Simulation summary

When the bimolecular gas-phase exchange TiF4 + TiCl4 → TiClF3 + TiCl3F is calculated with PBE0-D3(BJ)//ωB97X-D3(BJ) (remark: not checked against measurements), the molar reaction enthalpy ΔrH at T = 298 K is 4.3 kJ mol⁻¹.
We ran PBE0-D3(BJ)//ωB97X-D3(BJ) on the gas-phase reaction CoCp2 + Si(NH2)4 → Co(NH2)Cp + Si(NH2)3(cyclo[CHCHCHCHCH]) (second reactant: a molecular model of an amino group; surface modeled: silicon nitride) (remark: not checked against measurements) and found that its molar reaction enthalpy ΔrH at T = 298 K is 161.0 kJ mol⁻¹.
We ran PBE0-D3(BJ)//ωB97X-D3(BJ) on the formation of Hf(CH3O)3(HCHO) and NH3 from Hf(CH3O)4 and NH2 via gas-phase abstraction (remark: the same calculation in ωB97M-V missed its lab check on transition metals' reaction enthalpies) and found that its molar reaction enthalpy ΔrH at T = 298 K is -56.8 kJ mol⁻¹.
We ran r2SCAN-D4//ωB97X-D3(BJ) on the reaction of RuCl3I with HI to form RuCl2I2 and HCl in the gas phase (remark: the same calculation in ωB97M-V missed its lab check on transition metals' reaction enthalpies; a ground state's spin is unsure) and found that its molar reaction enthalpy ΔrH at T = 298 K is -36.4 kJ mol⁻¹.
We ran r2SCAN-D4//ωB97X-D3(BJ) on the reaction of WBr4F with HF to form WBr3F2 and HBr in the gas phase (remark: the same calculation in ωB97M-V missed its lab check on transition metals' reaction enthalpies; strong spin-orbit coupling is left out) and found that its molar reaction enthalpy ΔrH at T = 298 K is -21.2 kJ mol⁻¹.
When the gas-phase abstraction Rh(CH3NC(CH3)NCH3)(CO)2 + CH3 → Rh(CH3NC(CH2)NCH3)(CO)2 + CH4 (Me-amd: N,N'-dimethylacetamidinate) is calculated with PW6B95-D3(BJ)//ωB97X-D3(BJ) (remark: the same calculation in ωB97M-V missed its lab check on transition metals' reaction enthalpies), the molar reaction enthalpy ΔrH at T = 298 K is -42.8 kJ mol⁻¹.
We ran PBE0-D3(BJ)//ωB97X-D3(BJ) on the gas-phase ligand exchange TiH2F2 + BH3 → TiH3F + BH2F (remark: not checked against measurements) and found that its molar reaction enthalpy ΔrH at T = 298 K is 83.8 kJ mol⁻¹.
When the isolated-molecule (gas-phase) reaction Zr(N(CH3)2)4 + CH3OH → Zr(N(CH3)2)3(CH3O) + HN(CH3)2 is calculated with PW6B95-D3(BJ)//ωB97X-D3(BJ) (remark: the same calculation in ωB97M-V missed its lab check on transition metals' reaction enthalpies), the molar reaction enthalpy ΔrH at T = 298 K is -71.1 kJ mol⁻¹.